DFT results

- Cs5PtO2Se in P4/mmm, no. 123: r²SCAN+rVV10 electrons per atom (filled shells, Cs 5p) 5.9, band centre from the valence band top (filled shells, Cs 5p) -9.91 eV, electrons per atom (filled shells, Pt 5d) 8.6, band centre from the valence band top (filled shells, Pt 5d) -2.83 eV, electrons per atom (filled shells, O 2p) 5.2, band centre from the valence band top (filled shells, O 2p) -3.47 eV
- La3NiPt8 in Cm, no. 8: r2SCAN meta-GGA electrons per atom (filled shells, La 5d) 2.2, band centre from the Fermi level (filled shells, La 5d) -3.33 eV, electrons per atom (filled shells, La 4f) 0.2, band centre from the Fermi level (filled shells, La 4f) -2.51 eV, electrons per atom (filled shells, Ni 3d) 8.8, band centre from the Fermi level (filled shells, Ni 3d) -1.63 eV
- Ba2PtIn in Amm2, no. 38: r2SCAN meta-GGA electrons per atom (filled shells, Ba 5p) 6.0, band centre from the Fermi level (filled shells, Ba 5p) -14.15 eV, electrons per atom (filled shells, Pt 5d) 9.4, band centre from the Fermi level (filled shells, Pt 5d) -2.69 eV, electrons per atom (filled shells, In 5s) 1.6, band centre from the Fermi level (filled shells, In 5s) -5.37 eV
- Ta12Sn3Bi in Pmmm: r2SCAN meta-GGA electrons per atom (filled shells, Ta 5d) 4.1, band centre from the Fermi level (filled shells, Ta 5d) -1.89 eV, electrons per atom (filled shells, Sn 5s) 1.2, band centre from the Fermi level (filled shells, Sn 5s) -8.61 eV, electrons per atom (filled shells, Sn 5p) 3.0, band centre from the Fermi level (filled shells, Sn 5p) -3.57 eV
- ScZrAu2Ga2 in P-6m2, no. 187: r2SCAN meta-GGA electrons per atom (filled shells, Ga 4s) 1.2, band centre from the Fermi level (filled shells, Ga 4s) -6.85 eV, electrons per atom (filled shells, Ga 4p) 2.6, band centre from the Fermi level (filled shells, Ga 4p) -2.91 eV
- Pb2Bi2Te4S in P-3m1, no. 164: r²SCAN+rVV10 electrons per atom (filled shells, Te 5s) 1.8, band centre from the valence band top (filled shells, Te 5s) -10.77 eV, electrons per atom (filled shells, Te 5p) 4.4, band centre from the valence band top (filled shells, Te 5p) -2.24 eV, electrons per atom (filled shells, S 3p) 4.7, band centre from the valence band top (filled shells, S 3p) -2.64 eV
- CaPt2Zn2 in I4/mmm, no. 139: r2SCAN meta-GGA electrons per atom (filled shells, Pt 5d) 9.4, band centre from the Fermi level (filled shells, Pt 5d) -3.14 eV, electrons per atom (filled shells, Zn 3d) 10, band centre from the Fermi level (filled shells, Zn 3d) -7.27 eV
- Rh2GaP in P21/c: r2SCAN meta-GGA electrons per atom (filled shells, Rh 4d) 8.3, band centre from the Fermi level (filled shells, Rh 4d) -2.98 eV, electrons per atom (filled shells, Ga 4s) 1.2, band centre from the Fermi level (filled shells, Ga 4s) -6.48 eV, electrons per atom (filled shells, Ga 4p) 2.0, band centre from the Fermi level (filled shells, Ga 4p) -3.39 eV
- GeO2 in Cc, no. 9: r2SCAN meta-GGA electrons per atom (filled shells, Ge 4s) 0.5, band centre from the valence band top (filled shells, Ge 4s) -7.22 eV, electrons per atom (filled shells, Ge 4p) 0.9, band centre from the valence band top (filled shells, Ge 4p) -3.71 eV, electrons per atom (filled shells, O 2p) 5.0, band centre from the valence band top (filled shells, O 2p) -1.87 eV
- Pt2ZnAl in I4/mmm, no. 139: r2SCAN meta-GGA electrons per atom (filled shells, Pt 5d) 9.1, band centre from the Fermi level (filled shells, Pt 5d) -4.27 eV, electrons per atom (filled shells, Zn 3d) 10, band centre from the Fermi level (filled shells, Zn 3d) -8.04 eV, electrons per atom (filled shells, Al 3p) 2.5, band centre from the Fermi level (filled shells, Al 3p) -5.11 eV
- ScPd2Ga in P63/mmc, no. 194: r2SCAN meta-GGA electrons per atom (filled shells, Sc 3d) 1.6, band centre from the Fermi level (filled shells, Sc 3d) -2.26 eV, electrons per atom (filled shells, Pd 4d) 9.3, band centre from the Fermi level (filled shells, Pd 4d) -3.52 eV, electrons per atom (filled shells, Ga 4s) 1.3, band centre from the Fermi level (filled shells, Ga 4s) -6.72 eV
- Na3CeSn2S6 in C2/m, no. 12: r2SCAN meta-GGA electrons per atom (filled shells, Ce 5d) 2.1, electrons per atom (filled shells, Ce 4f) 1.0, band centre from the Fermi level (filled shells, Ce 4f) -1.15 eV, electrons per atom (filled shells, Sn 5s) 1.7, band centre from the Fermi level (filled shells, Sn 5s) -5.68 eV, electrons per atom (filled shells, Sn 5p) 1.7
- YNi4Au in F-43m, no. 216: r2SCAN meta-GGA electrons per atom (filled shells, Y 4d) 2.5, band centre from the Fermi level (filled shells, Y 4d) -2.71 eV, electrons per atom (filled shells, Ni 3d) 8.9, band centre from the Fermi level (filled shells, Ni 3d) -1.58 eV, electrons per atom (filled shells, Au 5d) 9.6, band centre from the Fermi level (filled shells, Au 5d) -4.66 eV
- HfVCo in Imma: r2SCAN meta-GGA electrons per atom (filled shells, Hf 5d) 3.2, band centre from the Fermi level (filled shells, Hf 5d) -2.18 eV, electrons per atom (filled shells, V 3d) 4.0, band centre from the Fermi level (filled shells, V 3d) -1.78 eV, electrons per atom (filled shells, Co 3d) 7.8, band centre from the Fermi level (filled shells, Co 3d) -2.13 eV
- CaPd5P2 in Immm, no. 71: r2SCAN meta-GGA electrons per atom (filled shells, Pd 4d) 9.2, band centre from the Fermi level (filled shells, Pd 4d) -3.36 eV, electrons per atom (filled shells, P 3p) 3.7, band centre from the Fermi level (filled shells, P 3p) -4.80 eV
- Bi2O2S in C2/c, no. 15: r2SCAN meta-GGA electrons per atom (filled shells, S 3p) 4.8, band centre from the valence band top (filled shells, S 3p) -1.65 eV